Computed values

SrAg(SeO<sub>3</sub>)<sub>2</sub> (C2/c), T = 600 K by DFT-r2SCAN -> 50% thermal conductivity accumulation frequency 43 cm-1, 90% thermal conductivity accumulation frequency 141 cm-1
zirconium molybdenum oxide (ZrMo<sub>2</sub>O<sub>8</sub>) (C2/m), T = 300 K by r2SCAN+rVV10 -> 50% thermal conductivity accumulation frequency 56 cm-1, 90% thermal conductivity accumulation frequency 280 cm-1
ordered CuGaSe<sub>1.5</sub>S<sub>0.5</sub> (C2), T = 600 K by DFT-r2SCAN -> 50% thermal conductivity accumulation frequency 30 cm-1, 90% thermal conductivity accumulation frequency 69 cm-1
orthorhombic YCrO<sub>3</sub>, T = 300 K by r2SCAN+U -> 50% thermal conductivity accumulation frequency 79 cm-1, 90% thermal conductivity accumulation frequency 240 cm-1